Simulation summary

| Formula | System | Functional | Remark | Result |
|---|---|---|---|---|
| mixed H/Cl-terminated Si(111) obtained by exchanging 5.2 H per nm² for Cl on the fully H-capped top Si atoms | one impact of a neutral 25 eV Ar atom, straight down the normal, aimed 1.16 Å off the Cl atom sitting 2.0 Å above the top and 1.16 Å off the Si atom sitting 0.1 Å below the top, slab at 0 K, at the point of strongest force on the projectile | DFT-r2SCAN | not checked against measurements; one trajectory, not a mean | potential energy with respect to the substrate at rest and the projectile at infinite separation 8.06 eV |
| baddeleyite (ZrO2) | platinum incorporated on the zirconium sublattice, charge -3, spin 1/2, about C1 symmetry, nucleus: Pt with 4 O at 2.02 to 2.33 Å and 1 Zr at 2.79 Å, part of the defect and with the most spin | DD-PBE0 on HSE06 geometries | transition-metal guests' couplings missed their lab check; this charge is never the stable one; the orbital term is left out, and may be large | axial hyperfine parameter b for platinum-195 (defined by A∥ = a + 2b) -225 MHz |
| amorphous In-Ga-O with In:Ga = 1:2 | Ga atom (bonded to 4 O; 2.52 Å from the defect) at interstitial H (charge +1; as a hydroxyl; nearest metals Ga at 2.5 Å, Ga at 2.6 Å, Ga at 2.8 Å, Ga at 2.9 Å and In at 3.1 Å) | DFT-r2SCAN | not checked against measurements; a learned potential made the glass; includes a lasting rearrangement of the glass; without the cell's charged background, about 0.2 eV higher per unit of positive charge; with the core hole its sign may differ | initial-state contribution to the Ga 1s binding energy shift from the average over Ga atoms in the defect-free film 0.12 eV; change in the atom's initial-state Ga 1s binding energy on introducing the defect -0.03 eV |
| amorphous In2O3 | O atom (bonded to 3 In; 3.04 Å from the defect) at an O vacancy with one H 3.8 Å away (charge -1; as H on metal; the missing O was bonded to 3 In; the metals nearest to the vacant site are In at 1.8 Å, In at 1.9 Å, In at 2.2 Å, In at 3.5 Å and In at 3.5 Å) | DFT-r2SCAN | such values missed their lab check; a learned potential made the glass; it may ionize in a larger cell; metals trap two of the electrons, and in HSE06 such forms are almost never as stable as charge +1 | electric quadrupole coupling constant C_Q of the O-17 nucleus 5.24 MHz; asymmetry parameter of the nuclear quadrupole interaction 0.17 |